Computed values

PET-MAD-S 1.6 (machine-learned potential) predicts that Al$_{3}$InAs$_{2}$Sb$_{2}$ (space group R3m, rhombohedral) (remark: without LO-TO splitting) has a highest optical phonon frequency at Γ of 367 cm-1. GGA-PBEsol gives Ni$_{2}$W (space group Immm, orthorhombic) a transverse acoustic velocity v$_{T}$ in polycrystalline form of 2.863 km/s and a Debye temperature from elastic constants of 416.8 K.